Calculated properties

densified vitreous SiO₂, reaction Si-O + HCl → Si-Cl + H-O of one molecule with one Si-O bond, product structure from scission of a representative 1.63 Å bond in a 124° Si–O–Si bridge, target Si originally bound to 4 O, departing O to 2 Si / r2SCAN+rVV10 (remark: the glass is a bond-switching model; the attacked bond doesn't fully break) / Si···O separation of the attacked centre and the leaving atom: 2.00 angstrom / internuclear distance r between the attacked silicon and the chlorine of the attacking molecule: 2.10 angstrom / distance between the attacking molecule's chlorine and the transferring hydrogen: 2.46 angstrom / distance of the transferred hydrogen atom from the leaving oxygen atom: 0.98 angstrom
bare monoclinic HfO2(001), ordered monolayer of the carboxylic acid C12H24O3 (R-COOH → RCOO* + H*, R = 11-hydroxyundecyl, H* on a surface anion), 2.53 molecules per nm², 2 per cell / optB88-vdW on rev-vdW-DF2 geometries (remark: not checked against measurements; the surface may rebuild to a lower form; includes a rearrangement of the surface) / average reaction energy per adsorbate (uncoated surface and gas as reference, negative = favourable): -3.87 eV